HfNbSn₂O₈ (P-4m2) was studied in MACE-MPA-0 (machine-learned potential), where its E_form equals -2.39 eV atom⁻¹. Within r2SCAN, VPtTe₄ (P2/m) is found to have a density of states N(E) averaged over approximately EF ± 0.2 eV of 0.433 states/eV per atom, a degree of spin polarisation around EF of 24.23 % and a max. atomic spin moment ms of 1.866 μ_B.